Calculated properties

Task: estimate the rev-vdW-DF2 result for Rh(cyclo[C(CHCH3)CHCHCHCH])(chd) adsorbed on Rh(211) (chd: 1,3-cyclohexadiene) (remark: some starts fell apart, so it may be short-lived).
Answer: shortest bond from adsorbate Rh to surface Rh 2.57 Å, shortest bond from adsorbate C to surface Rh 2.11 Å, Rh-C bond length within the adsorbate 2.18 Å and longest C-C bond length within the adsorbate 1.54 Å